Computed values

crystal & system & method & remark & ¹⁷O A-tensor eigenvalue of smallest magnitude [MHz] & intermediate-magnitude principal value of the ¹⁷O hyperfine tensor [MHz] & principal component of A(¹⁷O) with the largest absolute value [MHz] & core-polarization contribution to the ¹⁷O isotropic hyperfine coupling constant [MHz] \\
\hline
monoclinic zirconium dioxide & silicon–silicon defect pair (SiZr–SiZr), charge -1, spin 1/2, about C1 symmetry, nucleus: O with 1 Si at 1.81 Å and 3 Zr at 2.19 to 2.29 Å, 2.21 Å from the atom with the most spin & HSE & this charge is never the stable one & -0.24 & -1.84 & -9.56 & 0.27 \\